Formula, Case, Functional, N(E) within ~0.2 eV of E_F [states/eV per atom]
Sc3Ru2Pt, "(101)-oriented film, about 12 Å thick ({310} on the underlying cubic axes)", HSE06, 0.334